First-principles data

| Compound | Symmetry | System | Functional | DFT energy gap at the PBEsol level [eV] | experimental value |
|---|---|---|---|---|---|
| HfO | #189 | compare: mixture | GGA-PBEsol | 0.00 | - |
| V2SnC MAX phase | P63/mmc | compare: mixture | GGA-PBEsol | 0.00 | - |
| ZnCuS2 | #160 | compare: mixture | GGA-PBEsol | 0.00 | - |
| SrAg6Al4Ge2O12 | C2/m | compare: mixture | GGA-PBEsol | 0.00 | - |
| L11 PtCo | - | compare: mixture | GGA-PBEsol | 0.00 | PtCo (P4/mmm): band gap 0 eV (metallic, no gap) |
| TaAuLi2Te4 | #111 | compare: mixture | GGA-PBEsol | 1.21 | - |